Sc2NiSn6 (Cmmm) by r²SCAN => unscreened plasma energy of free electrons 4.39 eV, least unscreened plasma energy over polarisations 2.96 eV, lowest plasmon 14.37 eV, plasmonic quality −ε1/ε2 at 633 nm 0.17, sunlight absorbed by an opaque piece 37 %, daylight through a 10 nm film 17 %
SrPtGaGe2 (I-4m2) by r²SCAN => unscreened plasma energy of free electrons 4.31 eV, least unscreened plasma energy over polarisations 3.15 eV, lowest plasmon 14.31 eV, plasmonic quality −ε1/ε2 at 633 nm 0.05, sunlight absorbed by an opaque piece 42 %, daylight through a 10 nm film 23 %
Au2CaZn3 (P6/mmm, hexagonal) by r²SCAN => unscreened plasma energy of free electrons 5.14 eV, least unscreened plasma energy over polarisations 4.24 eV, lowest plasmon 4.22 eV, width of clear window above plasmon 0.00 eV, plasmonic quality −ε1/ε2 at 633 nm 2.0, sunlight absorbed by an opaque piece 19 %
Pd9Ti2Zn (P4/mmm, tetragonal) by r²SCAN => unscreened plasma energy of free electrons 3.43 eV, least unscreened plasma energy over polarisations 2.61 eV, lowest plasmon 8.91 eV, plasmonic quality −ε1/ε2 at 633 nm 0.07, sunlight absorbed by an opaque piece 38 %, daylight through a 10 nm film 13 %
ErIrGa (Pnma) by r²SCAN => unscreened plasma energy of free electrons 3.79 eV, least unscreened plasma energy over polarisations 2.32 eV, lowest plasmon 15.37 eV, plasmonic quality −ε1/ε2 at 633 nm 0.01, sunlight absorbed by an opaque piece 41 %, daylight through a 10 nm film 26 %
CuLaZn2 (F-43m, cubic) by r²SCAN => unscreened plasma energy of free electrons 3.77 eV, lowest plasmon 12.73 eV, plasmonic quality −ε1/ε2 at 633 nm 0.65, sunlight absorbed by an opaque piece 38 %, daylight through a 10 nm film 26 %, mean interband ε2 from 800 to 2500 nm 36
IrO6Rh2 (Pnnm, orthorhombic) by r²SCAN => unscreened plasma energy of free electrons 2.24 eV, least unscreened plasma energy over polarisations 1.32 eV, lowest plasmon 10.33 eV, sunlight absorbed by an opaque piece 64 %, daylight through a 10 nm film 55 %, width of hyperbolic range 0.00 eV
Cu6InZn (P-6m2, hexagonal) by r²SCAN => unscreened plasma energy of free electrons 7.96 eV, least unscreened plasma energy over polarisations 7.41 eV, lowest plasmon 12.14 eV, plasmonic quality −ε1/ε2 at 633 nm 3.2, sunlight absorbed by an opaque piece 20 %, daylight through a 10 nm film 46 %
Co2H6PaV (R-3m, rhombohedral) by r²SCAN => unscreened plasma energy of free electrons 1.60 eV, least unscreened plasma energy over polarisations 1.24 eV, lowest plasmon 15.98 eV, sunlight absorbed by an opaque piece 54 %, daylight through a 10 nm film 27 %, width of hyperbolic range 0.00 eV
P4ScYZr2 (P2/m, monoclinic) by r²SCAN => unscreened plasma energy of free electrons 4.98 eV, least unscreened plasma energy over polarisations 4.74 eV, lowest plasmon 17.85 eV, sunlight absorbed by an opaque piece 53 %, daylight through a 10 nm film 42 %, width of hyperbolic range 0.00 eV
Ga4La2Ni3Ru (P-4m2, tetragonal) by r²SCAN => unscreened plasma energy of free electrons 3.62 eV, least unscreened plasma energy over polarisations 2.61 eV, lowest plasmon 13.45 eV, plasmonic quality −ε1/ε2 at 633 nm 0.26, sunlight absorbed by an opaque piece 38 %, daylight through a 10 nm film 26 %
Al4Cu3Rh (P4/mmm, tetragonal) by r²SCAN => unscreened plasma energy of free electrons 5.72 eV, least unscreened plasma energy over polarisations 4.99 eV, lowest plasmon 18.03 eV, plasmonic quality −ε1/ε2 at 633 nm 0.44, sunlight absorbed by an opaque piece 32 %, daylight through a 10 nm film 19 %
Al2MoTi2 (C2/m, monoclinic) by r²SCAN => unscreened plasma energy of free electrons 3.26 eV, least unscreened plasma energy over polarisations 2.91 eV, lowest plasmon 18.01 eV, sunlight absorbed by an opaque piece 40 %, daylight through a 10 nm film 18 %, width of hyperbolic range 0.00 eV
Ga7IrSr2 (P-4m2, tetragonal) by r²SCAN => unscreened plasma energy of free electrons 4.72 eV, least unscreened plasma energy over polarisations 3.44 eV, lowest plasmon 13.31 eV, sunlight absorbed by an opaque piece 40 %, daylight through a 10 nm film 18 %, width of hyperbolic range 0.00 eV
palladium diselenide (C2/m, monoclinic) by r²SCAN => unscreened plasma energy of free electrons 3.11 eV, least unscreened plasma energy over polarisations 2.46 eV, lowest plasmon 19.08 eV, plasmonic quality −ε1/ε2 at 633 nm 0.10, sunlight absorbed by an opaque piece 43 %, daylight through a 10 nm film 26 %
ClLa2Tc2 (P6_3/mmc, hexagonal) by r2SCAN+rVV10 => unscreened plasma energy of free electrons 1.99 eV, least unscreened plasma energy over polarisations 0.49 eV, lowest plasmon 11.13 eV, sunlight absorbed by an opaque piece 52 %, daylight through a 10 nm film 33 %, width of hyperbolic range 0.00 eV
Zr3N (Cmme) by r²SCAN => unscreened plasma energy of free electrons 2.35 eV, least unscreened plasma energy over polarisations 2.18 eV, lowest plasmon 16.75 eV, plasmonic quality −ε1/ε2 at 633 nm 0.17, sunlight absorbed by an opaque piece 41 %, daylight through a 10 nm film 23 %
Ti3Se3S (P63/m) by r²SCAN => unscreened plasma energy of free electrons 1.75 eV, least unscreened plasma energy over polarisations 1.55 eV, lowest plasmon 20.15 eV, sunlight absorbed by an opaque piece 56 %, daylight through a 10 nm film 44 %, width of hyperbolic range 0.00 eV
PdPtTi2Zn4 (P-4m2, tetragonal) by r²SCAN => unscreened plasma energy of free electrons 2.72 eV, least unscreened plasma energy over polarisations 2.62 eV, lowest plasmon 14.26 eV, plasmonic quality −ε1/ε2 at 633 nm 0.06, sunlight absorbed by an opaque piece 46 %, daylight through a 10 nm film 29 %
Co3MnN4 (I-42m, tetragonal) by r²SCAN => unscreened plasma energy of free electrons 2.43 eV, least unscreened plasma energy over polarisations 2.26 eV, lowest plasmon 10.08 eV, plasmonic quality −ε1/ε2 at 633 nm 0.10, sunlight absorbed by an opaque piece 39 %, daylight through a 10 nm film 22 %
La3Cu2Zn (P4/mmm) by r²SCAN => unscreened plasma energy of free electrons 4.60 eV, least unscreened plasma energy over polarisations 4.21 eV, lowest plasmon 11.58 eV, plasmonic quality −ε1/ε2 at 633 nm 0.16, sunlight absorbed by an opaque piece 39 %, daylight through a 10 nm film 25 %
AgBa2Zn5 (Cmcm, orthorhombic) by r²SCAN => unscreened plasma energy of free electrons 2.90 eV, least unscreened plasma energy over polarisations 2.40 eV, lowest plasmon 9.64 eV, plasmonic quality −ε1/ε2 at 633 nm 0.78, sunlight absorbed by an opaque piece 32 %, daylight through a 10 nm film 32 %
Sr3In3Al2 (C2/m) by r²SCAN => unscreened plasma energy of free electrons 3.46 eV, least unscreened plasma energy over polarisations 3.02 eV, lowest plasmon 10.52 eV, plasmonic quality −ε1/ε2 at 633 nm 0.21, sunlight absorbed by an opaque piece 39 %, daylight through a 10 nm film 27 %
Hf2Ni7 (C2/m, monoclinic) by r²SCAN => unscreened plasma energy of free electrons 3.45 eV, least unscreened plasma energy over polarisations 3.31 eV, lowest plasmon 15.99 eV, plasmonic quality −ε1/ε2 at 633 nm 0.28, sunlight absorbed by an opaque piece 37 %, daylight through a 10 nm film 22 %